α-cristobalite SiO2(101) with 4.9 single Si-OH groups per nm², reaction O-GeMe3* + O3 → O-GeMe2(OOOMe)* (oxidant's insertion; following O-H* + GeMe4 → O-GeMe3* + CH4; the grafted Ge is bonded to one O of the surface), surface supercell of 1.63 nm²; rev-vdW-DF2//r2SCAN+rVV10 (remark: not checked against measurements); E_ads of the unreacted molecule (negative = bound): -0.23 eV; reaction energy relative to the separated reactants: -2.24 eV; reaction energy relative to the separated reactants, product at the best site found: -2.59 eV